First-principles data

At the r²SCAN+rVV10 with HSE06 band edges level, hexagonal BeO(101̄0) on a cubic PbS(100) substrate shows a valence band offset ΔEv (positive if lower in PbS) of -3.65 eV and a conduction band offset ΔEc (positive if lower in PbS) of 5.50 eV.

According to r²SCAN+rVV10 with HSE06 band edges, Ia-3 Mg3P2(110) on F-43m InP(110) has a valence band offset ΔEv (positive if lower in InP) of -0.475 eV and a conduction band offset ΔEc (positive if lower in InP) of 0.374 eV.

According to r²SCAN+rVV10 with HSE06 band edges, cubic SnTe(110) on a cubic InSb(110) substrate has a valence band offset ΔEv (positive if lower in InSb) of 0.156 eV.

According to r²SCAN+rVV10 with HSE06 band edges, Fm-3m LiCl(100) on Pnma TcP3(100) has a valence band offset ΔEv (positive if lower in TcP₃) of -2.96 eV and a conduction band offset ΔEc (positive if lower in TcP₃) of 3.99 eV.